DFT results

r2SCAN + Landauer transport predicts that the hcp Ru(0001) / 4 atomic planes of hcp Ti(0001) / CsCl-type RuAl(110) junction (bottom-up layer order, 12:10:6 surface meshes in the common cell, largest strain 3.7%, in-plane misorientation of close-packed rows 27° between layers 1 and 2 and 21° between layers 2 and 3) (remark: this method missed its lab check on sharp joins of pure metals; an idealized interface) has a Sharvin-corrected specific resistance of 2.86 fΩ m², an electron reflection coefficient R (mean), bottom Ru side incidence of 83.1 %, an average reflection probability of electrons arriving from the overlying RuAl of 79.2 % and a Landauer conductance per unit area of 0.2836 ×10¹⁵ S/m².